Simulation summary

Compound & Space group & System & Method & Result \\
\hline
Cu2Ga4S6IBr & P1 & - & r2SCAN & calculated band gap 1.2 eV \\
HfCr₂N & Immm & - & PBEsol+DMFT & largest lasting moment of a d shell in the paramagnet 3.051 μB; largest instantaneous moment of a d shell 3.465 μB \\
LaCu₂Ga₂ & P4/nmm & - & r2SCAN+rVV10 & energy of formation -0.5 eV/atom \\
Bi₂AsSe₂ & C2/m & external pressure of 8 GPa & rVV10 & calculated band gap 0.0 eV \\
Cs₂BaCd₂Te₄ & C2/m & - & HSE06 & volume 43 Å³/atom \\
La2PbI2 & R-3m & - & GW (G0W0@r2SCAN) & onset of strong absorption (10 per μm) 0.955 eV; reflectance at 589 nm 25.29 %; refractive index at 589 nm 2.477; extinction coefficient at 589 nm 1.083; refractive index at 193 nm 1.634; extinction coefficient at 193 nm 1.732 \\
K₄InBrCl₄ & Cm & biaxial ε∥ = -1.2%, (001) plane & r2SCAN & lattice constant a 14.07 Å; lattice constant b 6.298 Å; lattice constant c 10.00 Å; density 2.568 g/cm³; mean distance to the nearest neighbour 3.127 Å; shortest distance from In to its first shell of neighbours 3.149 Å \\
Zn2HgS2Te & I-4m2 & at 1.5 GPa & LMBJ & calculated band gap 1.6 eV \\